Crystal  Space group  Method  Remark  Result
monoclinic NaIn(IO<sub>3</sub>)<sub>4</sub>  P2<sub>1</sub>/c, #14  r2SCAN+rVV10  -  second-order elastic constant C<sub>44</sub> 51.4 GPa; second-order elastic constant C<sub>55</sub> 21.0 GPa; second-order elastic constant C<sub>66</sub> 21.9 GPa; second-order elastic constant C<sub>15</sub> -0.5 GPa; second-order elastic constant C<sub>25</sub> 2.3 GPa; second-order elastic constant C<sub>35</sub> 0.8 GPa
rhombohedral PmPuO<sub>4</sub>  R-3m, #166  r2SCAN+U  -  local magnetic moment on Pu excluding 4f moments 2.89 μB
open-framework elemental silicon (Si24)  Cmcm, #63  r2SCAN  -  second-order elastic constant C<sub>11</sub> 171 GPa; second-order elastic constant C<sub>12</sub> 37.2 GPa; second-order elastic constant C<sub>13</sub> 36.5 GPa; second-order elastic constant C<sub>22</sub> 207 GPa; second-order elastic constant C<sub>23</sub> 43.1 GPa; second-order elastic constant C<sub>33</sub> 152 GPa
orthorhombic La<sub>2</sub>AlGe<sub>3</sub>  Imm2, #44  r2SCAN  -  product of resistivity and electron mean free path along the least favourable axis 29.2 ×10⁻¹⁶ Ω m²
monoclinic Hf<sub>2</sub>ZrPd<sub>4</sub>Sb<sub>4</sub>  Pm, #6  r2SCAN  -  ⟨V<sub>Bader</sub>⟩(Hf) 15.3 Å³; ⟨V<sub>Bader</sub>⟩(Zr) 15.2 Å³; ⟨V<sub>Bader</sub>⟩(Pd) 19.7 Å³; ⟨V<sub>Bader</sub>⟩(Sb) 26.1 Å³
monoclinic Na<sub>4</sub>GaBr<sub>5</sub>  C2/m, #12  r2SCAN+SOC  -  spin splitting of the valence band 0.00 meV; k-linear spin-splitting coefficient of the valence band 0.00 eV Å; conduction-band spin splitting Δ<sub>c</sub> 0.00 meV; spin-splitting coefficient α<sub>CB</sub> 0.00 eV Å
cubic LiRhH<sub>3</sub>  Pm-3m, #221  r2SCAN  -  formation enthalpy -0.37 eV per atom
triclinic BaAsSe<sub>2</sub>F  P-1, #2  r2SCAN+rVV10  -  mean Bader charge on barium atoms 1.59 e; mean Bader charge on arsenic atoms 0.57 e; mean Bader charge on selenium atoms -0.65 e; mean Bader charge on fluorine atoms -0.85 e
tetragonal Ba<sub>2</sub>RhZn<sub>4</sub>  I4/mmm, #139  r2SCAN  metallic, and in good metals electrons carry most of the heat  bulk/shear modulus ratio 2.71; longitudinal sound velocity 3.28 km s⁻¹; transverse sound velocity 1.63 km s⁻¹; mean sound velocity v<sub>m</sub> 1.83 km s⁻¹; T<sub>D</sub> 178 K; minimum lattice thermal conductivity 0.39 W/(m·K)
monoclinic Ag<sub>2</sub>HfF<sub>6</sub>  P2<sub>1</sub>/c, #14  r2SCAN  -  conduction-band effective mass 6° off the bc-plane normal 0.56 m₀; effective electron mass in the b direction 0.60 m₀; effective mass of electrons at an angle of 6° to the crystallographic c axis 0.63 m₀
orthorhombic Mg<sub>2</sub>Rh<sub>3</sub>Si  Cmmm, #65  r2SCAN  -  second-order elastic constant C<sub>11</sub> 290 GPa; second-order elastic constant C<sub>12</sub> 115 GPa; second-order elastic constant C<sub>13</sub> 97.6 GPa; second-order elastic constant C<sub>22</sub> 295 GPa; second-order elastic constant C<sub>23</sub> 97.4 GPa; second-order elastic constant C<sub>33</sub> 253 GPa
Ba3Cr(BO3)3  R-3  r2SCAN+U  -  Curie–Weiss θ 5.2 K
cubic ScNi  Pm-3m, #221  r2SCAN  -  g(E<sub>F</sub>) 0.65 per eV per atom
orthorhombic Y<sub>3</sub>AuS  Pnma, #62  r2SCAN+rVV10  -  ⟨V<sub>Bader</sub>⟩(Y) 19.1 Å³; ⟨V<sub>Bader</sub>⟩(Au) 40.0 Å³; ⟨V<sub>Bader</sub>⟩(S) 26.9 Å³
orthorhombic Sc<sub>2</sub>RuCuGa<sub>4</sub>  Amm2, #38  r2SCAN  -  ε<sub>2</sub>^inter(3 eV) 16; ε<sub>2</sub>^inter(5 eV) 9.8
orthorhombic VC<sub>10</sub>N<sub>2</sub>H<sub>8</sub>F<sub>3</sub>  I222, #23  r2SCAN+rVV10  -  slope of E<sub>g</sub> versus pressure 10.7 meV/GPa; calculated volume deformation potential of the band gap a<sub>V</sub> -0.33 eV; calculated V(∂E<sub>g</sub>^dir/∂V) -0.36 eV; log-log slope of magnetic moment versus volume 0.01; B 31.3 GPa